Simulation summary

## Pt3Au5 [R-3m]
HISS results
calculated band-gap energy: 0.00 eV

## In₄BAs₂PSb₂ [Cm, #8]
PET-MAD-S 1.6+D3(BJ) (machine-learned potential) results
polycrystalline longitudinal elastic wave velocity vl: 4.253 km s⁻¹
polycrystalline shear wave velocity: 2.332 km s⁻¹
elastic-constant Debye temperature TD: 260.7 K